[HSE] Hg2TeS (space group R3m): calculated energy gap including spin-orbit interaction = 0.00 eV
[r²SCAN+U] Ce6PaO12 (space group R-3, #148): calculated energy gap including spin-orbit interaction = 0.00 eV
[r²SCAN] WP (space group P-6m2, #187): calculated energy gap including spin-orbit interaction = 0.00 eV; vs lab value: WP (B31, Pnma): band gap = 0 eV (a metal, no gap)
[r²SCAN] La2AgAu3Ge4 (space group P-4m2, #115): calculated energy gap including spin-orbit interaction = 0.00 eV
[r²SCAN] CsCmO2 (space group P63/mmc, #194): calculated energy gap including spin-orbit interaction = 1.75 eV
[r²SCAN+U] RaCo2CmO5 (space group P4/mmm, #123): calculated energy gap including spin-orbit interaction = 0.00 eV
[r²SCAN] Fe3Pd12Pt (space group P4/mmm): calculated energy gap including spin-orbit interaction = 0.00 eV
[r²SCAN] Hf2Mn17 (space group P1, #1): calculated energy gap including spin-orbit interaction = 0.00 eV
[r²SCAN] HfZr3N2 (space group P-3m1, #164): calculated energy gap including spin-orbit interaction = 0.00 eV
[HSE] NiPd3Te8 (space group C2/m, #12): calculated energy gap including spin-orbit interaction = 0.00 eV
[HSE] La2Au2As3 (space group C2/m, #12): calculated energy gap including spin-orbit interaction = 0.00 eV
[r²SCAN] TaMnPt14 (space group P4/mmm, #123): calculated energy gap including spin-orbit interaction = 0.00 eV
[r²SCAN] Sc2W4Ga3C3 (space group C2/c, #15): calculated energy gap including spin-orbit interaction = 0.00 eV
[r²SCAN] Sr3Pt8Ag (space group R3m, #160): calculated energy gap including spin-orbit interaction = 0.00 eV
[r²SCAN] TaIrZn (space group Cmcm): calculated energy gap including spin-orbit interaction = 0.00 eV
[r²SCAN] Ca2PtAuN (space group P4/mmm, #123): calculated energy gap including spin-orbit interaction = 0.00 eV